Computed values

* CHCHCHCHCH* + O* → CHCHCHCHC* + OH* step on the (10-11) surface of Ru: RPBE//rev-vdW-DF2 Ea relative to separately adsorbed reactants 1.26 eV
* the reaction Al(CH3)3I* + MoO2I* → Al(CH3)2I* + MoO2(CH3)I* on Mo(321): optB88-vdW//rev-vdW-DF2 (remark: the same calculation in rev-vdW-DF2 missed its lab check; only an estimate, as no saddle converged; further bonds break past the saddle) Ea relative to separately adsorbed reactants 1.23 eV